B(OEt)3 adsorbed on α-cristobalite SiO2(101) with 4.9 single silanols per nm², adsorbed as the whole molecule, 0.61 per square nanometre
functional: r2SCAN+rVV10
remark: this method missed its lab check
adsorption energy (negative if bound): -1.05 eV